Formula  Space group  Case  Method  W off-site displacement Δr [angstrom]
C  Fd-3m  W on C's site, charge +2, W relaxed off the site  DFT (r2SCAN)  0.53